{"compound": "Sc3Pd2Al7", "space_group": "R-3m", "method": "r2SCAN", "compression modulus [GPa]": 108}
{"compound": "Ir6 La4 O19", "space_group": "No. 197", "method": "r2SCAN", "compression modulus [GPa]": 137}